Crystal	Case	Method	Remark	Electric quadrupole coupling constant C_Q of the O-17 nucleus [MHz]
amorphous InGaZnO4 of low density (5.24 g/cm³)	O atom (bonded to 3 In at 2.07 to 2.16 Å), defect-free, quenched sample 5	HSE06 on r2SCAN geometries	such values missed their lab check; a learned potential made the glass	4.64